DFT results

Crystal	Symmetry	Case	Theory	Remark	Result
Ge3 Mn1 O8	Cmmm	temperature: 300	Boltzmann equation in r²SCAN	without scattering by spins	mean lattice thermal conductivity in r2SCAN at 300 K 40.1 W/(m K); lattice thermal conductivity in its worst direction at 300 K by the Boltzmann equation in r2SCAN 32.32 W/(m K); ratio of the best direction's lattice thermal conductivity to the worst's at 300 K by the Boltzmann equation in r2SCAN 1.60
Mn-Cu compound MnCu3	I4/mmm	-	r²SCAN	-	largest atomic moment 3.91 μB; magnetisation 0.00 T; size of the spin polarisation at Fermi level 0.00 %; lead of parallel spins over the best other order -64 meV per magnetic atom
nickel oxide (NiO2)	C2/m	-	r²SCAN+U+rVV10	-	density 5.75 g/cm³; energy above competing phases 207 meV/atom
P1 Si2 Ti6	P-62m	-	r²SCAN	-	resistivity at 300 K 29.1 μΩ cm
zinc beryllium telluride (ZnBeTe2)	I-42d	temperature: 300	r²SCAN	-	lattice thermal conductivity along c at 300 K by the Boltzmann equation in r2SCAN 15.12 W/(m K)
ordered Cd0.5Zn0.5S	I-42d	-	a fit to the RPA's screening (on r²SCAN's bands)	-	inverse range of the screening 1.26 Å⁻¹
(PH4)Cl·3HF	P1	-	r²SCAN+rVV10	-	bulk modulus 15 GPa
Ag2 Cd1 Ge1 S3 Te1	Pmn2_1	-	r²SCAN	-	energy of formation -0.35 eV per atom